Q: What does DFT-LDA give for the (100) InNi2U2 surface (P4/mbm) (3.7 Å film)?
A: The surface energy is 1.8 J/m².

Q: What does r²SCAN give for a neutral S vacancy defect (site 2 of 2) in S2SeTe2Zn5 (R3m) (40-atom cell)?
A: The mean outward shift of the defect site's first shell of neighbours is -0.162 Å and the largest shift of a host atom is 0.861 Å.